Computed values

Compound & Symmetry & System & Theory & Remark & E_abs for electron photoemission to the conduction band from q = 0 (vertical) [eV] \\
\hline
monoclinic HfO2 & P2_1/c, monoclinic & point defect Br(O), O site in a shell of 3 Hf, mean radius 2.08 Å, charge states +1 and 0 with net moments of 0 μB and 1 μB respectively & DD-r2SCAN & such values missed their lab check & 1.90 \\